Mn2La2I (space group P-6m2, hexagonal) by DFT-LDA -> density of states within about 0.2 eV of the Fermi level 1.018 states/eV per atom
ZnSn2MgO4 (space group Pmmm, orthorhombic), on the lattice of MgCu2ZnO4 by DFT (PBEsol) -> density of states within about 0.2 eV of the Fermi level 0.287 states/eV per atom
NiFeB2 (space group Amm2, orthorhombic), -1% uniaxial strain along [010] by vdW-DF-C09 -> density of states within about 0.2 eV of the Fermi level 0.467 states/eV per atom, mean Fermi velocity 2.833 10⁵ m/s, spin polarisation near the Fermi level 4.50 %, largest spin moment on one atom 0.783 μB
PbSi3CGe3 (space group R3m, rhombohedral), at 6 GPa by DFT (r2SCAN) -> density of states within about 0.2 eV of the Fermi level 0.122 states/eV per atom
CuRu (space group P4/mmm, tetragonal) by WC -> density of states within about 0.2 eV of the Fermi level 1.442 states/eV per atom, mean Fermi velocity 3.612 10⁵ m/s
HfNbN2 (space group P-6m2) by LAK -> density of states within about 0.2 eV of the Fermi level 0.486 states/eV per atom, mean Fermi velocity 5.556 10⁵ m/s
ReSnS2Se2 (space group P3m1, trigonal) by rev-vdW-DF2 -> density of states within about 0.2 eV of the Fermi level 0.529 states/eV per atom
PbGe3 (space group P3m1, trigonal) by DFT-LDA -> density of states within about 0.2 eV of the Fermi level 0.215 states/eV per atom, mean Fermi velocity 4.225 10⁵ m/s, shear modulus (Hill average) 34.40 GPa, Young's modulus (Hill average) 85.93 GPa, elastic constant C11 103.8 GPa, elastic constant C12 35.60 GPa
ReWS2Se2 (space group P3m1, trigonal) by SCAN -> density of states within about 0.2 eV of the Fermi level 0.448 states/eV per atom
Mg2GePBr3 (space group P4/mmm), on the lattice of Mg2SnPBr3 by DFT (PBEsol) (remark: doubtful) -> density of states within about 0.2 eV of the Fermi level 0.117 states/eV per atom
NiPt2ZrGe4 (space group Pm, monoclinic), +2% uniaxial strain along [010], other dimensions held by DFT (r2SCAN) -> density of states within about 0.2 eV of the Fermi level 0.466 states/eV per atom
BiTe (space group Fm-3m, cubic) by PW91 -> density of states within about 0.2 eV of the Fermi level 0.833 states/eV per atom
Cu2FCl (space group P4/mmm, tetragonal) by DFT (PBE) (remark: doubtful) -> density of states within about 0.2 eV of the Fermi level 0.068 states/eV per atom
Ta3Si5 (space group Pmmm), on the lattice of Ta3Ge5 by DFT (PBEsol) -> density of states within about 0.2 eV of the Fermi level 0.440 states/eV per atom
BiSn6As3 (space group R-3m, rhombohedral) by DFT (PBEsol) (remark: doubtful: the k-mesh, or the interpolation on it, may be too coarse) -> density of states within about 0.2 eV of the Fermi level 0.278 states/eV per atom
RuFeCr2N (space group P4/mmm, tetragonal), +2% biaxial strain in the (110) plane by optB88-vdW -> density of states within about 0.2 eV of the Fermi level 1.269 states/eV per atom